{"compound": "cubic IrFe3 (100) surface", "space_group": "Fm-3m", "system": "top layer 2 Fe, then FeIr and, on the other side, top layer FeIr, then 2 Fe", "method": "r2SCAN meta-GGA", "mean surface energy [J/m²]": 2.81, "mean tensile surface stress averaged over directions [N/m]": 2.6}
{"compound": "MgZn2-type Tc2Tb (10-11) surface", "system": "top layer Tc, then TbTc and, on the other side, top layer TbTc, then Tb", "method": "r2SCAN meta-GGA", "mean surface energy [J/m²]": 2.00, "mean tensile surface stress averaged over directions [N/m]": 2.4}